DFT results

## 4H-silicon carbide (P63mc), started as P63mc
GFN1-xTB (tight binding) results
energy per atom referenced to the R3m structure: 4.22 meV/atom

## 4H-zinc sulfide (P63mc), started as P63mc
PET-OMAD-S (machine-learned potential) results
energy per atom referenced to the R3m structure: 0.24 meV/atom